We ran r²SCAN on the Σ11 (441)/(-2-25)[1-10] asymmetric tilt grain boundary in fcc Rh (remark: a lower structure may exist; may depend on the cell's size) and found that its shortest Rh-Rh distance is 2.38 Å.
We ran rev-vdW-DF2 on Rh5Si3 (space group Pbam) and found that its shortest Rh-Rh distance is 2.785 Å, its shortest Rh-Si distance is 2.348 Å and its shortest Si-Si distance is 3.312 Å.